DFT results

1. (111) MgAuZn surface (P4/nmm, no. 129): DFT (r2SCAN) work function 4.14 eV
2. BeSb2 (P41212): r2SCAN with the gap of HSE06, with independent particles maximum refractive index over all polarization directions at a wavelength of 1550 nm 3.49
3. ThZnSiO (P4/nmm, no. 129): hybrid DFT (HSE06) cell volume per atom 17.0 A^3/atom
4. ThOs2 (P63/mmc): DFT (r2SCAN) electron velocity at the Fermi level 3.24 10⁵ m/s
5. Mg6AuAl3 (P63mc, no. 186): DFT-PBEsol bulk elastic modulus 53 GPa
6. CaPb4Se5 (I4/mmm): r2SCAN+rVV10 bulk elastic modulus 54 GPa
7. ZnIn3SnN5 (P21, no. 4): hybrid DFT (HSE06) calculated E_g 0.95 eV
8. LiCuS (F-43m, no. 216): r2SCAN+D4 ΔE_f -0.83 eV per atom
9. KNbSe2 (P21/m, no. 11): r2SCAN+rVV10 ΔE_f -1.16 eV per atom
10. Rb6PdGe4Cl24 (C2/m, no. 12): r2SCAN+rVV10 mass per unit volume 2.91 g cm⁻³, energy relative to the most stable decomposition products 30 meV per atom, E_coh 3.15 eV per atom
11. Mn4Al3Si5 (C2): DFT (r2SCAN) mass per unit volume 5.12 g cm⁻³, E_coh 4.13 eV per atom
12. Nb2CH (P-3m1, no. 164), spin-orbit: if heavy: DFT (r2SCAN) ρ_ph(300 K) along the best-conducting direction (r2SCAN, SOC-corrected where applicable) 11.01 micro-ohm cm, ratio of worst-direction to best-direction resistivity in r2SCAN, after any SOC correction 1.25, Ziman resistivity ρ_e-ph at T = 77 K (r²SCAN plus SOC correction, if any) 1.06 micro-ohm cm, (1/ρ)(dρ/dT) of the phonon-limited resistivity at 300 K in r2SCAN with any SOC correction 0.452 % per K, electron Drude lifetime τ_D at T = 300 K from r2SCAN, with spin–orbit correction if any 12.0 fs, r²SCAN intraband plasma frequency with spin-orbit coupling correction, if any 5.68 eV